Computed values

Formula & Space group & Functional & ΔE$_{f}$ [eV/atom] \\
\hline
Ca3Pd2 & Immm & AM05 & -0.50 \\